HSE06 gives CsNaCdS2 (I-4m2) an electron effective mass of 0.27 m_e.
PBEsol predicts that Cs2AgAuCd2Se4 (C2/m) has an electron effective mass of 0.26 m_e.
r²SCAN gives NaLiSrBr4 (Cm) an electron effective mass of 0.37 m_e.
PBEsol gives CsRb2Au3Br6 (C2/m) an electron effective mass of 0.60 m_e.
BEEF-vdW gives Mo4TeSSe6 (Cm) an electron effective mass of 0.77 m_e.
HLE17 gives MgIn2Se3S (P1) an electron effective mass of 0.28 m_e.
r²SCAN predicts that Rb2NaIrCl6 (I4/m) (remark: doubtful) has an electron effective mass of 0.75 m_e.
vdW-DF gives Cu2GeS3 (Cmc21) an electron effective mass of 0.14 m_e.
r²SCAN gives InGa2SbAs2 (Cm) (remark: doubtful: the gap is so narrow that the bands may be inverted) an electron effective mass of 0.02 m_e.
r²SCAN predicts that CsRbLi3Br5 (Cm) has an electron effective mass of 0.38 m_e.
PBEsol predicts that Cs2BaCl2Br2 (I4/mmm) has an electron effective mass of 0.41 m_e.
LDA gives InGeS3 (P-31m) an electron effective mass of 0.23 m_e.
TASK predicts that LiAlS2 (P-3m1) has an electron effective mass of 0.46 m_e.
HISS+SOC predicts that Ca4PAsI2 (P2/m) (remark: doubtful) has an electron effective mass of 0.42 m_e.
PBEsol gives Ba5Bi2OS (P4/mmm) an electron effective mass of 0.17 m_e.
r2SCAN+D3(BJ)-ATM predicts that Ba2Sr2SbBr5 (Immm) has an electron effective mass of 0.46 m_e.
r2SCAN+rVV10 gives Pb3Bi2Te6 (R-3m) an electron effective mass of 0.19 m_e.
PBEsol predicts that Sc2InGa3N6 (Pm) has an electron effective mass of 0.22 m_e.
r2SCAN+D3(BJ)-ATM predicts that ZrSn2Se6 (P-3m1) has an electron effective mass of 0.43 m_e.
SCAN+rVV10 gives K4SiGeP4 (I222) an electron effective mass of 1.00 m_e.
WC predicts that BaSrSTe (R3m) has an electron effective mass of 0.40 m_e.
PBEsol predicts that Ti2Si3C5 (P3m1) has an electron effective mass of 0.86 m_e.
LDA predicts that Mg2SeTe (R-3m) has an electron effective mass of 0.24 m_e.
LDA predicts that YAlP2 (P3m1) (remark: doubtful) has an electron effective mass of 0.55 m_e.